Calculations on LiCu3 (Pm-3m) with PBE yield a volume per atom of 12.2 A^3/atom.

Calculations on the point defect Si_Ga in GaAl2P3 (Imm2) (biaxially strained by -2% in the (100) plane ({110} in cubic notation), substituted fraction 1/5) with PBEsol+D3 yield a theoretical maximum gap around the Fermi energy of 1.135 eV and a theoretical energy gap between occupied and unoccupied states of 0.000 eV.

Calculations on Nb6AlSn (Pm-3) with PBEsol (remark: doubtful: the cell and its end members may not have kept one structure) yield a ΔH_mix relative to Nb3Al (Pm-3n) and Nb3Sn (Pm-3n) of 2.480 meV atom⁻¹.

Calculations on BiSbI6 (R3) with PBE+D3 (remark: doubtful: it includes the strain energy of another functional's geometry) yield an E_f of -0.71 eV atom⁻¹.

With PET-MAD-S 1.6 (machine-learned potential), we obtain for Li2AsPSe4 (P1) a polycrystalline shear modulus in the Voigt-Reuss-Hill approximation of 14.76 GPa, a modulus of elasticity (Hill average) of 35.76 GPa, a Γ-point frequency of the computational cell's topmost phonon branch of 384.8 cm^-1, a ΔH_mix relative to LiAsSe2 (Cc) and LiPSe2 (Cc) of 1.263 meV atom⁻¹, a ν_VRH of 0.211 and a longitudinal sound speed in the polycrystalline material of 3.157 km s⁻¹.

With PET-OMAD-S (machine-learned potential), we obtain for Ga3Al2AsSb4 (Imm2) a volume per atom of 27.5 A^3/atom.

Calculations on the (100) surface of PtPdSi2 (Pmn2_1) (film thickness 5.3 Å) with PBE yield an E_surf of 1.34 J m⁻².

Calculations on the (100) surface of ordered Ba1.5Sr0.5Bi (Immm) (film thickness 8.0 Å) with PET-OMAD-S (machine-learned potential) yield an E_surf of 0.34 J m⁻².

With RPBE, we obtain for MnSb4 (P-1) an electronic density of states near the Fermi level (within about 0.4 eV) of 0.509 states/eV per atom, a spin polarization near EF of -19.77 % and a largest local spin magnetic moment μ_spin of 3.311 Bohr magnetons.

With r2SCAN, we obtain for the point defect V_Si^{0} (next to 1 Si and 3 Sn) in ordered Sn0.25Si0.75 (P3m1) (cell size N_atoms = 36) (remark: doubtful) a total magnetic moment per cell of 0.453 Bohr magnetons and a largest local spin magnetic moment μ_spin of 0.092 Bohr magnetons.

With PBE+D4, we obtain for the (001) surface of anticotunnite sodium sulfide (film thickness 12.5 Å) a valence band maximum below the vacuum level of 3.90 eV.

With rev-vdW-DF2, we obtain for ordered Sn0.5Ge0.5BiSbTe4 (C2/m) (remark: doubtful: the gap is so narrow that the bands may be inverted) a CBM effective mass of 0.11 m_e.